{"formula": "free-standing rutile (P42/mnm) SnO2(100) slab with 6 cation layers", "case": "2×1 supercell of 30 Å², on each face 2 O sites each replaced by 2 F", "xc": "one-shot HSE06 on r2SCAN+rVV10 orbitals and geometries", "remark": "this method missed its lab check; the k-mesh can miss a band edge", "bulk-referenced ionization potential (average of the two surfaces) [eV]": 10.68}
{"formula": "wurtzite GaN (10-10) slab model (space group P63mc, 6 cation layers, no substrate)", "case": "2×1 cell, bare, 1 In_Ga per 33 Å² cell, dopants in the middle layers", "xc": "r2SCAN+rVV10", "remark": "not checked against measurements; the k-mesh can miss a band edge", "ionisation potential referenced to the higher of the two faces' vacuum levels [eV]": 5.92, "ionisation potential referenced to the lower of the two faces' vacuum levels [eV]": 5.82, "electron affinity of the surface with the higher vacuum level [eV]": 4.05, "χ (surface with lower E_vac) [eV]": 3.95, "computed energy gap (counting any surface states) [eV]": 1.87}
{"formula": "a free-standing (101) film of 8 cation layers cut from polar orthorhombic (Pca21) HfO2", "case": "polar axis c, at -1.5% biaxial strain, bare", "xc": "HSE06 on r2SCAN+rVV10 geometries", "remark": "not checked against measurements; it may have no barrier to the lower form; only metastable; the k-mesh can miss a band edge", "IE (positive polar face) [eV]": 4.51, "ionization energy of the negative polar surface [eV]": 7.53, "electron affinity χ of the positively poled surface [eV]": 1.44, "χ (P⁻ surface) [eV]": 4.46, "computed energy gap (counting any surface states) [eV]": 3.07}
{"formula": "a free-standing (-111) film of 6 cation layers cut from monoclinic (P21/c) Hf0.5Zr0.5O2", "case": "Hf and Zr in alternate planes, with 2 H2O taken up on each face, doped with 1 Si for Hf per 44 Å² cell, dopants in the outermost cation layer at the face with the higher vacuum level before doping", "xc": "r2SCAN+rVV10", "remark": "not checked against measurements; includes a lasting rearrangement of the host; sensitive to the arrangement of H; the k-mesh can miss a band edge", "ionization energy of the face with the higher pre-doping vacuum level [eV]": 6.28, "ionisation energy at the face with the lower vacuum level before doping [eV]": 6.54, "electron affinity on the side that had the higher vacuum level in the undoped film [eV]": 1.96, "electron affinity of the surface that had the lower vacuum level before doping [eV]": 2.22, "computed energy gap (counting any surface states) [eV]": 4.32}
{"formula": "a free-standing (001) film of 6 cation layers cut from polar orthorhombic (Pca21) Hf0.5Zr0.5O2", "case": "polar axis c, Hf and Zr in alternate planes, 1×2 cell, with 2 × (OH⁻ added on the positive face and H⁺ added on the negative face), doped with 1 La for Hf and 1 F for O per 53 Å² cell, dopants in the outermost cation layer at the polarization's negative face", "xc": "r2SCAN+rVV10", "remark": "not checked against measurements; sensitive to the arrangement of H; the k-mesh can miss a band edge", "IE (positive polar face) [eV]": 6.86, "ionization energy of the negative polar surface [eV]": 5.89, "electron affinity χ of the positively poled surface [eV]": 2.66, "χ (P⁻ surface) [eV]": 1.68, "computed energy gap (counting any surface states) [eV]": 4.21}
{"formula": "substrate-free ZrO2 film 6 cation layers thick, cut parallel to the (-111) plane of the monoclinic P21/c crystal", "case": "bare, outermost cation layer doped with 1 Al on Zr and 1 F on O sites per 44 Å² cell", "xc": "one-shot HSE06 on r2SCAN+rVV10 orbitals and geometries", "remark": "not checked against measurements; the k-mesh can miss a band edge", "ionisation potential of the dopant-side surface [eV]": 7.61, "ionisation potential of the surface furthest from the dopants [eV]": 7.59, "electron affinity (EA) at the face closest to the dopants [eV]": 2.49, "far-side electron affinity [eV]": 2.48, "computed energy gap (counting any surface states) [eV]": 5.11}
{"formula": "wurtzite ZnO (0001) slab model (space group P63mc, 7 cation layers, no substrate)", "case": "2×2 cell of 36 Å², terminated by 2 OH⁻ (positive face) and 2 H⁺ (negative face), with 1 Zn replaced by Mg in the surface cation layer at the negative face", "xc": "r2SCAN+rVV10", "remark": "not checked against measurements; sensitive to the arrangement of H; the k-mesh can miss a band edge", "IE (positive polar face) [eV]": 4.26, "ionization energy of the negative polar surface [eV]": 4.58, "electron affinity χ of the positively poled surface [eV]": 3.00, "χ (P⁻ surface) [eV]": 3.32, "computed energy gap (counting any surface states) [eV]": 1.26}
{"formula": "substrate-free brookite-type TiO2 film ((111) orientation, 4 cation layers)", "case": "Miller indices referred to a 9.2 × 5.4 × 5.1 Å cell, 4 HF adsorbed per 74 Å² surface cell on each side", "xc": "r2SCAN+rVV10", "remark": "the same calculation in HSE06 missed its lab check; sensitive to the arrangement of H; the k-mesh can miss a band edge", "bulk-referenced ionization potential (average of the two surfaces) [eV]": 8.09}
{"formula": "a free-standing (100) film of 6 cation layers cut from polar orthorhombic (Pca21) ZrO2", "case": "polar axis c, 1×2 cell, bare, doped with 1 Nb for Zr and 1 N for O per 51 Å² cell, dopants in the outermost cation layer", "xc": "one-shot HSE06 on r2SCAN+rVV10 orbitals and geometries", "remark": "not checked against measurements; the k-mesh can miss a band edge", "ionisation potential of the dopant-side surface [eV]": 7.93, "ionisation potential of the surface furthest from the dopants [eV]": 8.13, "electron affinity (EA) at the face closest to the dopants [eV]": 3.36, "far-side electron affinity [eV]": 3.57, "computed energy gap (counting any surface states) [eV]": 4.57}
{"formula": "t-Hf0.5Zr0.5O2 (112) slab in vacuum (P42/nmc, 8 cation layers)", "case": "5 H2O adsorbed on each side of the slab per 37 Å² cell, Hf and Zr on alternating planes, indexed to a 3.6 × 3.6 × 5.2 Å bulk cell", "xc": "one-shot HSE06 on r2SCAN+rVV10 orbitals and geometries", "remark": "this method missed its lab check; it may have no barrier to the lower form; some molecules are loosely bound and turn easily; sensitive to the arrangement of H; only metastable; the k-mesh can miss a band edge", "bulk-referenced IP of the surface with the higher vacuum energy [eV]": 7.15, "ionisation energy from the bulk band edge (face with the lower vacuum level) [eV]": 6.70}
{"formula": "(-201)-cut slab of θ-Al2O3 (C2/m) with 6 cationic layers and vacuum on both sides", "case": "orientation referred to a 11.8 Å × 2.9 Å × 5.6 Å cell, 2×1 periodic cell, after adsorption of 4 H2O per 41 Å² on each face", "xc": "r2SCAN+rVV10", "remark": "not checked against measurements; some molecules are loosely bound and turn easily; sensitive to the arrangement of H; the k-mesh can miss a band edge", "ionization energy averaged over both surfaces [eV]": 6.99, "electron affinity referenced to the mean vacuum level of the two surfaces [eV]": 1.50, "computed energy gap (counting any surface states) [eV]": 5.50}
{"formula": "substrate-free ZrO2 film 6 cation layers thick, cut parallel to the (-111) plane of the monoclinic P21/c crystal", "case": "bare film, 1 Zr replaced by Y with 1 H at interstitial sites per 44 Å², dopants in the first cation layer", "xc": "one-shot HSE06 on r2SCAN+rVV10 orbitals and geometries", "remark": "not checked against measurements; the k-mesh can miss a band edge", "ionisation potential of the dopant-side surface [eV]": 6.75, "ionisation potential of the surface furthest from the dopants [eV]": 7.59, "electron affinity (EA) at the face closest to the dopants [eV]": 1.68, "far-side electron affinity [eV]": 2.52, "computed energy gap (counting any surface states) [eV]": 5.07}
{"formula": "a free-standing (111) film of 6 cation layers cut from monoclinic (P21/c) ZrO2", "case": "bare, doped with 2 N for O and 1 O vacancy per 49 Å² cell, dopants in the middle layers", "xc": "r2SCAN+rVV10", "remark": "not checked against measurements; the k-mesh can miss a band edge", "ionization energy averaged over both surfaces [eV]": 6.91, "electron affinity referenced to the mean vacuum level of the two surfaces [eV]": 3.40, "computed energy gap (counting any surface states) [eV]": 3.51}
{"formula": "isolated slab of 6 cation layers cleaved from bulk Fm-3m fluorite CeO2 parallel to (100)", "case": "1 O per face in a 29 Å² surface unit cell, each replaced with 2 Cl", "xc": "r2SCAN+rVV10", "remark": "not checked against measurements; the k-mesh can miss a band edge", "ionization energy averaged over both surfaces [eV]": 8.17, "electron affinity referenced to the mean vacuum level of the two surfaces [eV]": 6.80, "computed energy gap (counting any surface states) [eV]": 1.37}
{"formula": "substrate-free ZrO2 film 6 cation layers thick, cut parallel to the (001) plane of the monoclinic P21/c crystal", "case": "(2×1) surface supercell, unpassivated, 1 Sr_Zr + 1 V_O per 54 Å², dopants in the top cation layer", "xc": "r2SCAN+rVV10", "remark": "not checked against measurements; the k-mesh can miss a band edge", "ionisation potential of the dopant-side surface [eV]": 6.20, "ionisation potential of the surface furthest from the dopants [eV]": 7.99, "electron affinity (EA) at the face closest to the dopants [eV]": 2.25, "far-side electron affinity [eV]": 4.04, "computed energy gap (counting any surface states) [eV]": 3.95}
{"formula": "a free-standing (001) film of 6 cation layers cut from antipolar orthorhombic (Pbca) ZrO2", "case": "indexed on a 10.1 × 5.3 × 5.1 Å cell, bare, doped with 1 Ti for Zr per 53 Å² cell, dopants in the second cation layer", "xc": "r2SCAN+rVV10", "remark": "not checked against measurements; includes a lasting rearrangement of the host; the k-mesh can miss a band edge", "ionisation potential of the dopant-side surface [eV]": 7.34, "ionisation potential of the surface furthest from the dopants [eV]": 6.63, "electron affinity (EA) at the face closest to the dopants [eV]": 4.22, "far-side electron affinity [eV]": 3.51, "computed energy gap (counting any surface states) [eV]": 3.12}